First-principles data

With MACE-MPA-0 (machine-learned potential), we obtain for CoPd$_{6}$ in C2/m a wavenumber of the lowest-lying optical phonon at the Brillouin zone centre (negative if imaginary) of 90.63 1/cm.